Mo(100) covered with a layer of atomic N, 5.0 nitrogen atoms per square nanometer | BEEF-vdW on rescaled rev-vdW-DF2 geometries (remark: the same calculation in rev-vdW-DF2 missed its lab check on pure metals) | mean adsorption energy per N atom, N taken from gaseous NH3 minus 3/2 H2, negative if exothermic: -1.48 eV